Relaxed structures from a DFT study of these cases:
- a 2-atom Pd cluster on bare rutile TiO2(110)
- a single Pd adatom on bare rutile TiO2(110)
- a 3-atom Pd cluster on bare rutile TiO2(110)
- a 4-atom Pd cluster on bare rutile TiO2(110)
- a 5-atom Pd cluster on bare rutile TiO2(110)
- a 6-atom Pd cluster on bare rutile TiO2(110)

They can include metastable forms and reference structures, such as a clean host or a free molecule. Learned potentials proposed many of the starting structures, and made any amorphous part.

A slab (H12O78Pd2Ti36), relaxed in rev-vdW-DF2 with the first 54 atoms held:
128
Lattice="10.9719 0 0 3.3121 10.4601 0 0 0 28.6" pbc="T T F"
H 0.693 0.504 2
H 3.074 2.247 2
H 5.455 3.991 2
H 7.836 5.734 2
H 10.216 7.477 2
H 12.597 9.221 2
H 6.2 1.511 2.433
O 2.484 1.582 2.391
O 4.865 3.325 2.391
H 8.581 3.255 2.433
H 10.962 4.998 2.433
O 7.245 5.068 2.391
H 2.371 6.741 2.433
O 9.626 6.812 2.391
H 4.751 8.485 2.433
O 12.007 8.555 2.391
H 7.132 10.228 2.433
O 3.415 10.298 2.391
O 6.676 0.872 3.001
O 9.057 2.615 3.001
O 11.438 4.358 3.001
O 2.846 6.102 3.001
O 5.227 7.845 3.001
O 7.608 9.588 3.001
Ti 0 0 4.27
Ti 5.486 0 4.27
O 9.032 0.152 4.27
O 4.321 1.591 4.27
Ti 2.381 1.743 4.27
Ti 7.867 1.743 4.27
O 11.413 1.895 4.27
O 6.701 3.335 4.27
Ti 4.761 3.487 4.27
Ti 10.247 3.487 4.27
O 2.821 3.639 4.27
O 9.082 5.078 4.27
Ti 1.656 5.23 4.27
Ti 7.142 5.23 4.27
O 5.202 5.382 4.27
O 11.463 6.822 4.27
Ti 4.037 6.973 4.27
Ti 9.523 6.973 4.27
O 7.583 7.125 4.27
O 2.871 8.565 4.27
Ti 6.417 8.717 4.27
Ti 11.903 8.717 4.27
O 9.964 8.869 4.27
O 5.252 10.308 4.27
O 6.676 0.872 5.538
O 9.057 2.615 5.538
O 11.438 4.358 5.538
O 2.846 6.102 5.538
O 5.227 7.845 5.538
O 7.608 9.588 5.538
O 2.399 1.7 6.32
O 4.791 3.459 6.315
O 7.174 5.202 6.323
O 9.55 6.945 6.316
O 11.952 8.701 6.319
O 3.347 10.442 6.333
Ti 10.767 7.845 7.447
Ti 3.56 2.571 7.461
O 2.435 4.184 7.539
Ti 5.965 4.329 7.477
O 4.816 5.909 7.546
Ti 8.367 6.079 7.486
O 7.202 7.654 7.547
O 9.585 9.409 7.538
Ti 13.171 9.597 7.544
O 8.643 0.692 7.565
Ti 1.2 0.822 7.579
O 4.744 1.017 7.612
O 11.02 2.437 7.559
O 7.129 2.762 7.6
O 9.507 4.507 7.598
O 11.888 6.252 7.601
O 3.298 7.987 7.613
O 5.691 9.736 7.628
Ti 6.7 0.85 7.708
Ti 9.085 2.585 7.694
Ti 11.464 4.329 7.703
Ti 2.866 6.077 7.695
Ti 5.259 7.808 7.715
Ti 7.643 9.557 7.7
O 2.374 1.818 8.857
O 4.783 3.487 8.874
O 7.158 5.219 8.885
O 9.529 6.968 8.88
O 11.876 8.72 8.865
O 3.326 10.451 8.891
O 6.727 0.812 9.58
O 9.107 2.574 9.577
O 11.472 4.308 9.573
O 2.902 6.03 9.57
O 5.292 7.735 9.561
O 7.711 9.493 9.564
Ti 2.461 1.68 10.685
Ti 4.793 3.46 10.664
Ti 7.171 5.184 10.679
Ti 9.544 6.947 10.671
Ti 11.902 8.675 10.656
O 5.387 10.311 10.669
O 2.813 8.461 10.862
Ti 3.35 10.303 10.869
O 4.356 1.597 10.985
O 6.72 3.334 11
Ti 10.229 3.474 11.024
O 2.919 3.59 11.009
O 9.087 5.079 11.021
Ti 1.689 5.175 11.05
O 11.447 6.8 10.988
Ti 4.058 6.885 11.033
Ti 6.484 8.682 11.017
O 9.09 0.04 11.059
Ti 7.902 1.688 11.062
O 11.472 1.8 11.062
O 5.279 5.316 11.076
O 7.626 7.039 11.068
O 10.002 8.775 11.065
Ti 8.848 10.417 11.061
O 6.712 0.833 12.149
O 9.088 2.58 12.142
O 2.868 6.071 12.139
O 5.142 7.964 12.139
O 7.608 9.578 12.132
O 11.493 4.277 12.155
Pd 4.349 9.875 12.973
Pd 0.892 2.048 13.059

A slab (H12O78Pd3Ti36), relaxed in r2SCAN+rVV10 with the first 54 atoms held:
129
Lattice="10.9719 0 0 3.3121 10.4601 0 0 0 28.6" pbc="T T F"
H 0.693 0.504 2
H 3.074 2.247 2
H 5.455 3.991 2
H 7.836 5.734 2
H 10.216 7.477 2
H 12.597 9.221 2
H 6.2 1.511 2.433
O 2.484 1.582 2.391
O 4.865 3.325 2.391
H 8.581 3.255 2.433
H 10.962 4.998 2.433
O 7.245 5.068 2.391
H 2.371 6.741 2.433
O 9.626 6.812 2.391
H 4.751 8.485 2.433
O 12.007 8.555 2.391
H 7.132 10.228 2.433
O 3.415 10.298 2.391
O 6.676 0.872 3.001
O 9.057 2.615 3.001
O 11.438 4.358 3.001
O 2.846 6.102 3.001
O 5.227 7.845 3.001
O 7.608 9.588 3.001
Ti 0 0 4.27
Ti 5.486 0 4.27
O 9.032 0.152 4.27
O 4.321 1.591 4.27
Ti 2.381 1.743 4.27
Ti 7.867 1.743 4.27
O 11.413 1.895 4.27
O 6.701 3.335 4.27
Ti 4.761 3.487 4.27
Ti 10.247 3.487 4.27
O 2.821 3.639 4.27
O 9.082 5.078 4.27
Ti 1.656 5.23 4.27
Ti 7.142 5.23 4.27
O 5.202 5.382 4.27
O 11.463 6.822 4.27
Ti 4.037 6.973 4.27
Ti 9.523 6.973 4.27
O 7.583 7.125 4.27
O 2.871 8.565 4.27
Ti 6.417 8.717 4.27
Ti 11.903 8.717 4.27
O 9.964 8.869 4.27
O 5.252 10.308 4.27
O 6.676 0.872 5.538
O 9.057 2.615 5.538
O 11.438 4.358 5.538
O 2.846 6.102 5.538
O 5.227 7.845 5.538
O 7.608 9.588 5.538
O 2.401 1.725 6.297
O 4.8 3.477 6.299
O 7.169 5.214 6.315
O 9.531 6.942 6.295
O 11.932 8.708 6.293
O 3.336 10.446 6.307
Ti 3.657 2.582 7.417
Ti 10.741 7.759 7.41
O 8.641 0.687 7.54
Ti 1.258 0.813 7.464
O 11.03 2.436 7.537
O 2.434 4.182 7.531
O 4.803 5.927 7.549
O 9.572 9.414 7.532
Ti 13.141 9.527 7.461
O 4.746 1.023 7.56
O 7.124 2.756 7.576
Ti 6.055 4.334 7.552
O 9.518 4.509 7.582
Ti 2.889 6.048 7.642
Ti 8.338 6.015 7.552
O 11.887 6.25 7.552
O 7.193 7.675 7.558
O 3.289 7.998 7.556
O 5.676 9.745 7.558
Ti 6.721 0.823 7.655
Ti 9.104 2.562 7.684
Ti 11.478 4.302 7.652
Ti 5.267 7.797 7.684
Ti 7.658 9.54 7.662
O 2.392 1.731 8.843
O 4.744 3.476 8.82
O 7.154 5.212 8.848
O 9.563 7.01 8.803
O 11.924 8.714 8.836
O 3.33 10.452 8.847
O 6.708 0.823 9.534
O 9.114 2.544 9.524
O 11.495 4.303 9.53
O 2.861 6.08 9.526
O 5.227 7.843 9.525
O 7.627 9.574 9.534
Ti 2.409 1.721 10.628
Ti 4.774 3.467 10.61
Ti 9.543 6.988 10.596
Ti 11.923 8.701 10.62
Ti 3.339 10.434 10.636
O 6.661 3.298 10.837
O 9.178 5.118 10.765
O 7.679 7.098 10.839
Ti 7.274 5.153 10.911
O 5.182 5.294 10.932
O 11.482 6.854 10.937
O 9.096 0.107 10.997
O 4.298 1.59 10.955
Ti 7.857 1.687 10.974
O 11.452 1.825 11.002
Ti 10.315 3.453 10.959
O 2.85 3.562 10.972
Ti 1.664 5.209 10.992
Ti 4 6.939 10.95
O 2.876 8.587 10.973
Ti 6.457 8.699 10.984
O 10.036 8.833 10.964
O 5.241 10.306 10.978
Ti 8.809 10.44 10.994
O 6.688 0.864 12.073
O 8.976 2.729 12.085
O 11.433 4.345 12.069
O 2.864 6.082 12.068
O 5.305 7.711 12.093
O 7.631 9.537 12.073
Pd 6.114 5.867 12.934
Pd 8.143 4.316 13.289
Pd 7.959 6.449 14.481

A slab (H12O78Pd3Ti36, net moment 2 μB), relaxed in r2SCAN+rVV10 with the first 54 atoms held:
129
Lattice="10.9719 0 0 3.3121 10.4601 0 0 0 28.6" pbc="T T F"
H 0.693 0.504 2
H 3.074 2.247 2
H 5.455 3.991 2
H 7.836 5.734 2
H 10.216 7.477 2
H 12.597 9.221 2
H 6.2 1.511 2.433
O 2.484 1.582 2.391
O 4.865 3.325 2.391
H 8.581 3.255 2.433
H 10.962 4.998 2.433
O 7.245 5.068 2.391
H 2.371 6.741 2.433
O 9.626 6.812 2.391
H 4.751 8.485 2.433
O 12.007 8.555 2.391
H 7.132 10.228 2.433
O 3.415 10.298 2.391
O 6.676 0.872 3.001
O 9.057 2.615 3.001
O 11.438 4.358 3.001
O 2.846 6.102 3.001
O 5.227 7.845 3.001
O 7.608 9.588 3.001
Ti 0 0 4.27
Ti 5.486 0 4.27
O 9.032 0.152 4.27
O 4.321 1.591 4.27
Ti 2.381 1.743 4.27
Ti 7.867 1.743 4.27
O 11.413 1.895 4.27
O 6.701 3.335 4.27
Ti 4.761 3.487 4.27
Ti 10.247 3.487 4.27
O 2.821 3.639 4.27
O 9.082 5.078 4.27
Ti 1.656 5.23 4.27
Ti 7.142 5.23 4.27
O 5.202 5.382 4.27
O 11.463 6.822 4.27
Ti 4.037 6.973 4.27
Ti 9.523 6.973 4.27
O 7.583 7.125 4.27
O 2.871 8.565 4.27
Ti 6.417 8.717 4.27
Ti 11.903 8.717 4.27
O 9.964 8.869 4.27
O 5.252 10.308 4.27
O 6.676 0.872 5.538
O 9.057 2.615 5.538
O 11.438 4.358 5.538
O 2.846 6.102 5.538
O 5.227 7.845 5.538
O 7.608 9.588 5.538
O 2.428 1.738 6.306
O 4.769 3.45 6.306
O 7.164 5.204 6.294
O 9.551 6.953 6.301
O 11.929 8.696 6.301
O 3.346 10.443 6.294
Ti 8.355 6.037 7.438
Ti 13.165 9.56 7.437
O 8.654 0.694 7.519
Ti 1.287 0.869 7.469
O 11.019 2.443 7.527
Ti 5.941 4.277 7.469
O 4.809 5.931 7.528
O 7.19 7.658 7.515
Ti 10.758 7.801 7.461
O 9.581 9.401 7.517
O 4.754 1.011 7.593
Ti 3.626 2.556 7.605
O 7.134 2.759 7.575
O 2.427 4.188 7.557
O 9.503 4.508 7.563
O 11.885 6.256 7.559
O 3.298 7.999 7.565
O 5.682 9.73 7.571
Ti 6.726 0.825 7.653
Ti 9.092 2.576 7.658
Ti 11.476 4.316 7.655
Ti 2.885 6.06 7.656
Ti 5.262 7.807 7.658
Ti 7.647 9.534 7.652
O 2.35 1.728 8.828
O 4.801 3.519 8.828
O 7.163 5.25 8.827
O 9.536 6.973 8.845
O 11.912 8.715 8.845
O 14.271 10.456 8.826
O 6.775 0.78 9.514
O 9.104 2.568 9.536
O 11.451 4.346 9.529
O 2.865 6.093 9.529
O 5.271 7.79 9.536
O 7.677 9.474 9.514
O 4.355 1.556 10.509
Ti 7.168 5.221 10.608
Ti 9.535 6.958 10.63
Ti 11.926 8.709 10.63
Ti 3.325 10.441 10.607
Ti 2.434 1.673 10.773
Ti 4.826 3.422 10.773
O 6.783 3.379 10.872
O 2.871 3.583 10.889
Ti 12.612 5.26 10.931
O 5.196 10.253 10.876
Ti 8.824 10.432 10.899
O 9.062 0.081 11.015
Ti 7.943 1.727 10.969
O 11.451 1.811 10.962
Ti 10.294 3.458 11.006
O 9.101 5.107 10.952
O 5.281 5.329 10.957
O 11.453 6.846 10.977
Ti 4.058 6.927 11.007
O 7.652 7.085 11.012
O 2.848 8.564 10.958
Ti 6.418 8.646 10.968
O 10.006 8.823 11.004
O 6.594 0.984 12.058
O 9.085 2.6 12.076
O 11.525 4.3 12.081
O 2.884 6.01 12.081
O 5.242 7.823 12.076
O 7.536 9.709 12.059
Pd 3.213 0.986 13.029
Pd 5.244 2.473 13.029
Pd 2.869 3.586 13.091

A slab (H12O78Pd3Ti36), relaxed in r2SCAN+rVV10 with the first 54 atoms held:
129
Lattice="10.9719 0 0 3.3121 10.4601 0 0 0 28.6" pbc="T T F"
H 0.693 0.504 2
H 3.074 2.247 2
H 5.455 3.991 2
H 7.836 5.734 2
H 10.216 7.477 2
H 12.597 9.221 2
H 6.2 1.511 2.433
O 2.484 1.582 2.391
O 4.865 3.325 2.391
H 8.581 3.255 2.433
H 10.962 4.998 2.433
O 7.245 5.068 2.391
H 2.371 6.741 2.433
O 9.626 6.812 2.391
H 4.751 8.485 2.433
O 12.007 8.555 2.391
H 7.132 10.228 2.433
O 3.415 10.298 2.391
O 6.676 0.872 3.001
O 9.057 2.615 3.001
O 11.438 4.358 3.001
O 2.846 6.102 3.001
O 5.227 7.845 3.001
O 7.608 9.588 3.001
Ti 0 0 4.27
Ti 5.486 0 4.27
O 9.032 0.152 4.27
O 4.321 1.591 4.27
Ti 2.381 1.743 4.27
Ti 7.867 1.743 4.27
O 11.413 1.895 4.27
O 6.701 3.335 4.27
Ti 4.761 3.487 4.27
Ti 10.247 3.487 4.27
O 2.821 3.639 4.27
O 9.082 5.078 4.27
Ti 1.656 5.23 4.27
Ti 7.142 5.23 4.27
O 5.202 5.382 4.27
O 11.463 6.822 4.27
Ti 4.037 6.973 4.27
Ti 9.523 6.973 4.27
O 7.583 7.125 4.27
O 2.871 8.565 4.27
Ti 6.417 8.717 4.27
Ti 11.903 8.717 4.27
O 9.964 8.869 4.27
O 5.252 10.308 4.27
O 6.676 0.872 5.538
O 9.057 2.615 5.538
O 11.438 4.358 5.538
O 2.846 6.102 5.538
O 5.227 7.845 5.538
O 7.608 9.588 5.538
O 2.388 1.721 6.305
O 4.78 3.474 6.298
O 7.159 5.217 6.305
O 9.54 6.959 6.293
O 11.946 8.72 6.3
O 3.333 10.447 6.319
Ti 3.575 2.56 7.426
Ti 10.781 7.837 7.414
O 2.427 4.181 7.543
Ti 5.978 4.32 7.461
O 9.5 4.52 7.549
O 4.811 5.92 7.542
Ti 8.378 6.072 7.46
O 11.887 6.259 7.546
O 7.197 7.666 7.538
O 9.576 9.416 7.534
O 8.635 0.7 7.566
Ti 1.184 0.806 7.554
O 4.739 1.024 7.555
O 11.021 2.45 7.558
O 7.116 2.773 7.553
Ti 11.471 4.331 7.646
O 3.294 7.993 7.579
Ti 7.639 9.557 7.646
Ti 13.174 9.594 7.552
O 5.684 9.74 7.571
Ti 6.7 0.846 7.672
Ti 9.083 2.59 7.676
Ti 2.874 6.078 7.672
Ti 5.258 7.812 7.676
O 2.412 1.751 8.837
O 4.777 3.481 8.842
O 7.155 5.223 8.843
O 9.534 6.965 8.833
O 11.888 8.69 8.817
O 0.028 0 8.86
O 6.678 0.872 9.533
O 9.056 2.63 9.523
O 11.447 4.369 9.521
O 2.878 6.062 9.533
O 5.271 7.799 9.524
O 7.652 9.552 9.522
Ti 2.405 1.737 10.63
Ti 4.773 3.471 10.626
Ti 7.153 5.215 10.631
Ti 9.544 6.965 10.616
Ti 11.9 8.691 10.61
O 9.009 0.074 10.858
O 11.491 1.922 10.91
Ti 10.277 3.545 10.939
O 11.434 6.83 10.948
O 2.814 8.531 10.85
Ti 6.506 8.695 10.939
O 5.327 10.342 10.902
Ti 14.236 10.399 10.901
O 4.33 1.629 10.963
Ti 7.865 1.743 10.991
O 6.7 3.366 10.975
O 2.885 3.602 10.972
O 9.06 5.103 10.968
Ti 1.688 5.224 11.004
O 5.256 5.338 10.983
Ti 4.06 6.939 10.991
O 7.625 7.063 10.977
O 9.988 8.805 10.958
Ti 8.826 10.459 11.005
O 6.713 0.856 12.077
O 9.124 2.562 12.084
O 11.45 4.352 12.066
O 2.864 6.111 12.077
O 5.219 7.894 12.085
O 7.627 9.573 12.066
Pd 10.727 1.317 12.972
Pd 4.518 9.794 12.97
Pd 13.509 9.867 14.466

A slab (H12O78Pd3Ti36), relaxed in r2SCAN+rVV10 with the first 54 atoms held:
129
Lattice="10.9719 0 0 3.3121 10.4601 0 0 0 28.6" pbc="T T F"
H 0.693 0.504 2
H 3.074 2.247 2
H 5.455 3.991 2
H 7.836 5.734 2
H 10.216 7.477 2
H 12.597 9.221 2
H 6.2 1.511 2.433
O 2.484 1.582 2.391
O 4.865 3.325 2.391
H 8.581 3.255 2.433
H 10.962 4.998 2.433
O 7.245 5.068 2.391
H 2.371 6.741 2.433
O 9.626 6.812 2.391
H 4.751 8.485 2.433
O 12.007 8.555 2.391
H 7.132 10.228 2.433
O 3.415 10.298 2.391
O 6.676 0.872 3.001
O 9.057 2.615 3.001
O 11.438 4.358 3.001
O 2.846 6.102 3.001
O 5.227 7.845 3.001
O 7.608 9.588 3.001
Ti 0 0 4.27
Ti 5.486 0 4.27
O 9.032 0.152 4.27
O 4.321 1.591 4.27
Ti 2.381 1.743 4.27
Ti 7.867 1.743 4.27
O 11.413 1.895 4.27
O 6.701 3.335 4.27
Ti 4.761 3.487 4.27
Ti 10.247 3.487 4.27
O 2.821 3.639 4.27
O 9.082 5.078 4.27
Ti 1.656 5.23 4.27
Ti 7.142 5.23 4.27
O 5.202 5.382 4.27
O 11.463 6.822 4.27
Ti 4.037 6.973 4.27
Ti 9.523 6.973 4.27
O 7.583 7.125 4.27
O 2.871 8.565 4.27
Ti 6.417 8.717 4.27
Ti 11.903 8.717 4.27
O 9.964 8.869 4.27
O 5.252 10.308 4.27
O 6.676 0.872 5.538
O 9.057 2.615 5.538
O 11.438 4.358 5.538
O 2.846 6.102 5.538
O 5.227 7.845 5.538
O 7.608 9.588 5.538
O 2.401 1.726 6.297
O 4.8 3.479 6.299
O 7.169 5.216 6.314
O 9.529 6.943 6.295
O 11.932 8.708 6.293
O 3.336 10.447 6.307
Ti 3.649 2.591 7.419
Ti 10.731 7.773 7.41
O 8.642 0.688 7.537
Ti 1.248 0.826 7.465
O 11.029 2.436 7.535
O 2.434 4.183 7.532
Ti 6.046 4.347 7.55
O 4.803 5.929 7.55
O 9.571 9.415 7.534
Ti 13.134 9.536 7.465
O 4.746 1.025 7.56
O 7.126 2.757 7.575
O 9.516 4.508 7.582
Ti 8.331 6.025 7.554
Ti 2.882 6.056 7.645
O 11.885 6.251 7.552
O 7.19 7.676 7.558
O 3.289 8 7.552
O 5.674 9.745 7.555
Ti 6.714 0.833 7.657
Ti 9.097 2.568 7.675
Ti 11.472 4.313 7.653
Ti 5.261 7.808 7.675
Ti 7.65 9.549 7.663
O 2.392 1.731 8.843
O 4.745 3.475 8.82
O 7.152 5.213 8.847
O 9.563 7.011 8.802
O 11.924 8.715 8.836
O 3.329 10.452 8.848
O 6.711 0.831 9.534
O 9.113 2.543 9.525
O 11.492 4.302 9.528
O 2.861 6.086 9.525
O 5.223 7.846 9.526
O 7.621 9.576 9.534
Ti 2.41 1.723 10.629
Ti 4.776 3.469 10.61
Ti 9.544 6.98 10.595
Ti 11.918 8.702 10.621
Ti 3.336 10.437 10.638
O 6.658 3.3 10.843
O 9.177 5.118 10.75
O 7.679 7.101 10.835
Ti 10.312 3.455 10.947
Ti 7.265 5.16 10.921
O 5.178 5.294 10.927
Ti 4 6.945 10.942
O 11.482 6.858 10.939
O 9.094 0.11 11.001
O 4.295 1.59 10.957
Ti 7.858 1.691 10.969
O 11.45 1.828 11.002
O 2.847 3.562 10.971
Ti 1.665 5.209 11.002
O 2.875 8.589 10.977
Ti 6.453 8.702 10.975
O 10.035 8.836 10.961
O 5.238 10.307 10.984
Ti 8.809 10.439 11.005
O 6.687 0.865 12.074
O 8.973 2.737 12.084
O 11.429 4.349 12.068
O 2.865 6.082 12.068
O 5.306 7.711 12.091
O 7.632 9.534 12.075
Pd 6.123 5.886 12.94
Pd 8.179 4.354 13.259
Pd 8.046 6.54 14.369

A slab (H12O78Pd3Ti36, net moment 2 μB), relaxed in PBEsol with the first 54 atoms held:
129
Lattice="10.9719 0 0 3.3121 10.4601 0 0 0 28.6" pbc="T T F"
H 0.693 0.504 2
H 3.074 2.247 2
H 5.455 3.991 2
H 7.836 5.734 2
H 10.216 7.477 2
H 12.597 9.221 2
H 6.2 1.511 2.433
O 2.484 1.582 2.391
O 4.865 3.325 2.391
H 8.581 3.255 2.433
H 10.962 4.998 2.433
O 7.245 5.068 2.391
H 2.371 6.741 2.433
O 9.626 6.812 2.391
H 4.751 8.485 2.433
O 12.007 8.555 2.391
H 7.132 10.228 2.433
O 3.415 10.298 2.391
O 6.676 0.872 3.001
O 9.057 2.615 3.001
O 11.438 4.358 3.001
O 2.846 6.102 3.001
O 5.227 7.845 3.001
O 7.608 9.588 3.001
Ti 0 0 4.27
Ti 5.486 0 4.27
O 9.032 0.152 4.27
O 4.321 1.591 4.27
Ti 2.381 1.743 4.27
Ti 7.867 1.743 4.27
O 11.413 1.895 4.27
O 6.701 3.335 4.27
Ti 4.761 3.487 4.27
Ti 10.247 3.487 4.27
O 2.821 3.639 4.27
O 9.082 5.078 4.27
Ti 1.656 5.23 4.27
Ti 7.142 5.23 4.27
O 5.202 5.382 4.27
O 11.463 6.822 4.27
Ti 4.037 6.973 4.27
Ti 9.523 6.973 4.27
O 7.583 7.125 4.27
O 2.871 8.565 4.27
Ti 6.417 8.717 4.27
Ti 11.903 8.717 4.27
O 9.964 8.869 4.27
O 5.252 10.308 4.27
O 6.676 0.872 5.538
O 9.057 2.615 5.538
O 11.438 4.358 5.538
O 2.846 6.102 5.538
O 5.227 7.845 5.538
O 7.608 9.588 5.538
O 2.436 1.741 6.311
O 4.765 3.445 6.312
O 7.163 5.205 6.297
O 9.55 6.955 6.305
O 11.928 8.698 6.305
O 3.346 10.445 6.296
Ti 8.366 6.021 7.438
Ti 13.179 9.546 7.438
O 8.652 0.696 7.521
Ti 1.304 0.855 7.467
O 11.018 2.445 7.529
Ti 5.952 4.259 7.468
O 4.808 5.933 7.529
O 7.19 7.66 7.52
Ti 10.772 7.784 7.464
O 9.58 9.404 7.521
O 4.756 1.01 7.597
Ti 3.64 2.541 7.618
O 7.137 2.758 7.569
O 2.426 4.19 7.57
O 9.503 4.507 7.559
O 11.886 6.255 7.554
O 3.3 8 7.561
O 5.682 9.728 7.569
Ti 6.735 0.811 7.658
Ti 9.101 2.564 7.654
Ti 11.484 4.305 7.657
Ti 2.894 6.05 7.657
Ti 5.273 7.796 7.654
Ti 7.659 9.521 7.658
O 2.345 1.719 8.831
O 4.811 3.524 8.832
O 7.166 5.252 8.827
O 9.539 6.971 8.848
O 11.914 8.711 8.848
O 14.271 10.454 8.827
O 6.774 0.78 9.519
O 9.107 2.563 9.534
O 11.44 4.356 9.527
O 2.858 6.109 9.527
O 5.272 7.792 9.534
O 7.676 9.477 9.519
O 4.355 1.559 10.496
Ti 7.167 5.224 10.607
Ti 9.535 6.959 10.632
Ti 11.927 8.711 10.632
Ti 3.324 10.444 10.607
Ti 2.435 1.671 10.778
Ti 4.828 3.422 10.778
O 2.864 3.595 10.826
O 6.788 3.383 10.879
Ti 12.612 5.266 10.932
O 5.193 10.25 10.879
Ti 8.825 10.437 10.904
O 9.061 0.081 11.018
Ti 7.957 1.733 10.961
O 11.45 1.812 10.96
Ti 10.299 3.465 10.999
O 9.102 5.112 10.966
O 5.283 5.33 10.961
Ti 4.056 6.927 10.999
O 11.451 6.851 10.995
O 7.654 7.086 11.018
O 2.846 8.565 10.965
Ti 6.413 8.637 10.961
O 10.003 8.828 11.011
O 6.61 0.978 12.066
O 9.091 2.603 12.069
O 11.536 4.289 12.077
O 2.895 5.997 12.077
O 5.241 7.818 12.069
O 7.539 9.693 12.066
Pd 3.266 0.922 12.99
Pd 5.291 2.404 12.991
Pd 2.907 3.536 12.976

A slab (H12O78Pd3Ti36, net moment 2 μB), relaxed in rev-vdW-DF2 with the first 54 atoms held:
129
Lattice="10.9719 0 0 3.3121 10.4601 0 0 0 28.6" pbc="T T F"
H 0.693 0.504 2
H 3.074 2.247 2
H 5.455 3.991 2
H 7.836 5.734 2
H 10.216 7.477 2
H 12.597 9.221 2
H 6.2 1.511 2.433
O 2.484 1.582 2.391
O 4.865 3.325 2.391
H 8.581 3.255 2.433
H 10.962 4.998 2.433
O 7.245 5.068 2.391
H 2.371 6.741 2.433
O 9.626 6.812 2.391
H 4.751 8.485 2.433
O 12.007 8.555 2.391
H 7.132 10.228 2.433
O 3.415 10.298 2.391
O 6.676 0.872 3.001
O 9.057 2.615 3.001
O 11.438 4.358 3.001
O 2.846 6.102 3.001
O 5.227 7.845 3.001
O 7.608 9.588 3.001
Ti 0 0 4.27
Ti 5.486 0 4.27
O 9.032 0.152 4.27
O 4.321 1.591 4.27
Ti 2.381 1.743 4.27
Ti 7.867 1.743 4.27
O 11.413 1.895 4.27
O 6.701 3.335 4.27
Ti 4.761 3.487 4.27
Ti 10.247 3.487 4.27
O 2.821 3.639 4.27
O 9.082 5.078 4.27
Ti 1.656 5.23 4.27
Ti 7.142 5.23 4.27
O 5.202 5.382 4.27
O 11.463 6.822 4.27
Ti 4.037 6.973 4.27
Ti 9.523 6.973 4.27
O 7.583 7.125 4.27
O 2.871 8.565 4.27
Ti 6.417 8.717 4.27
Ti 11.903 8.717 4.27
O 9.964 8.869 4.27
O 5.252 10.308 4.27
O 6.676 0.872 5.538
O 9.057 2.615 5.538
O 11.438 4.358 5.538
O 2.846 6.102 5.538
O 5.227 7.845 5.538
O 7.608 9.588 5.538
O 2.431 1.738 6.326
O 4.768 3.449 6.327
O 7.164 5.201 6.313
O 9.553 6.952 6.319
O 11.931 8.693 6.319
O 3.349 10.442 6.313
O 8.654 0.694 7.541
Ti 1.275 0.89 7.494
Ti 5.926 4.296 7.494
Ti 8.341 6.056 7.46
O 7.191 7.657 7.542
Ti 10.745 7.82 7.486
O 9.582 9.401 7.541
Ti 13.152 9.581 7.459
O 4.754 1.011 7.623
O 11.019 2.443 7.552
Ti 3.613 2.577 7.632
O 7.134 2.759 7.6
O 2.429 4.186 7.585
O 9.504 4.508 7.593
O 4.81 5.931 7.552
O 11.886 6.254 7.586
O 3.298 7.998 7.593
O 5.682 9.73 7.6
Ti 6.715 0.839 7.688
Ti 9.082 2.591 7.693
Ti 11.466 4.331 7.691
Ti 2.874 6.074 7.692
Ti 5.252 7.821 7.693
Ti 7.637 9.548 7.688
O 2.349 1.729 8.871
O 4.799 3.523 8.871
O 7.163 5.252 8.865
O 9.536 6.973 8.885
O 11.914 8.714 8.885
O 14.27 10.457 8.865
O 6.777 0.777 9.556
O 9.108 2.562 9.578
O 11.455 4.346 9.573
O 2.864 6.089 9.573
O 5.274 7.789 9.578
O 7.679 9.472 9.556
O 4.36 1.551 10.565
Ti 7.17 5.219 10.652
Ti 9.539 6.955 10.676
Ti 11.929 8.704 10.677
Ti 3.326 10.439 10.652
Ti 2.437 1.666 10.823
Ti 4.83 3.417 10.823
O 6.789 3.374 10.916
O 5.201 10.245 10.916
Ti 7.949 1.723 11.025
O 11.453 1.812 11.017
O 2.874 3.579 10.954
O 9.104 5.102 11.006
O 5.281 5.327 11.017
Ti 12.617 5.256 10.994
O 11.457 6.841 11.037
O 2.853 8.559 11.007
Ti 6.422 8.64 11.024
Ti 8.83 10.426 10.958
O 9.062 0.078 11.075
Ti 10.296 3.457 11.061
Ti 4.062 6.924 11.062
O 7.656 7.083 11.075
O 10.008 8.82 11.072
O 6.595 0.985 12.126
O 9.088 2.598 12.143
O 11.522 4.298 12.15
O 5.245 7.819 12.143
O 7.536 9.709 12.126
O 2.889 6.011 12.15
Pd 3.213 0.97 13.107
Pd 5.259 2.469 13.107
Pd 2.869 3.586 13.169
